Calculated properties

r2SCAN+U and HSE06 gives AlBi2NiO6 (space group R3) a single-crystal elastic constant C11 of 265 GPa, a single-crystal elastic constant C12 of 127 GPa, a single-crystal elastic constant C13 of 67.7 GPa, a single-crystal elastic constant C33 of 174 GPa, a single-crystal elastic constant C44 of 67.3 GPa and a single-crystal elastic constant C14 of 5.8 GPa.
hybrid DFT (HSE06) gives FeNiO6Te (space group P42nm) an optical permittivity ε_opt of 6.90, a refractive index of 2.63, a Δn of 0.647, a below-gap reflectance of 0.201 and an electronic polarisability of 15.0 Å³ per formula unit.
DFT (r2SCAN) gives CsC4O3N2H4I (space group P-1) a highest LO frequency of the IR-active modes of 3235 cm⁻¹.
DFT (r2SCAN) gives NbO8Rb3 (space group I-42m) a largest electro-optic tensor element rij of 1.83 pm/V, a (n³r)_max of 7.99 pm/V and a max. EO figure of merit n³r/εr (εr parallel to the field) of 0.70 pm/V.
r2SCAN+rVV10 predicts that SrSnTe2 (space group R-3m) has a 1D u_rms(Sr) at 0 K of 0.046 angstrom, a 1D u_rms(Sn) at 0 K of 0.049 angstrom and a 1D u_rms(Te) at 0 K of 0.042 angstrom.
r2SCAN + SOC gives hole carriers in BCu2InSe4 (space group I-4) (remark: The undoped crystal's own electrons and holes change the coefficient by 10 μV/K or more up to 10¹⁸ per cm³ at 900 K, and the second set's often at heavier doping and lower temperature too. Those values hang on the gap, and on giving electrons and holes the same relaxation time. r2SCAN usually makes a gap too narrow. HSE06 gives these bands a gap of 1.63 eV) a maximum PF/τ at 300 K of 23 ×10¹⁰ W/(m K² s), a maximum PF/τ at 600 K of 52 ×10¹⁰ W/(m K² s) and a maximum PF/τ at 900 K of 65 ×10¹⁰ W/(m K² s).
r2SCAN + SOC predicts that GePtSe3 (space group C2/m) (remark: The undoped crystal's own electrons and holes change the coefficient by 10 μV/K or more up to 10¹⁸ per cm³ at 900 K, and the second set's often at heavier doping and lower temperature too. Those values hang on the gap, and on giving electrons and holes the same relaxation time. r2SCAN usually makes a gap too narrow. HSE06 gives these bands a gap of 1.34 eV) has an intrinsic carrier concentration ni at T = 600 K of 1.5e+16 cm^-3 and an intrinsic carrier concentration ni at T = 900 K of 4.2e+17 cm^-3.
DFT (r2SCAN) gives Ba2MgO3 (space group C2/c) (T = 300 K) a phononic part of the thermal conductivity for heat flow along the crystallographic a axis of 2.2 W m-1 K-1, a b-axis lattice thermal conductivity of 1.8 W m-1 K-1 and a c-axis lattice thermal conductivity of 2.2 W m-1 K-1.